1. monoclinic HfO2 (#14), nearest-neighbor O_i–O_i pair, charge +2, C1 symmetry, local vibrational mode: the only one, mainly a stretch of O-O: r²SCAN (remark: its lab check passed, but had no case like this) harmonic isotopic frequency shift on replacing ¹⁶O with ¹⁸O at both O sites of the defect -24.8 cm^-1, harmonic ¹⁶O → ¹⁸O isotope shift for an O atom 1.49 Å from the defect O atom -24.3 cm^-1
2. Si, nearest-neighbor C_i–N_Si pair, charge -1, C1 symmetry, local vibrational mode: the highest of 5: r²SCAN harmonic ¹⁴N → ¹⁵N isotope shift for the defect N atom -22.0 cm^-1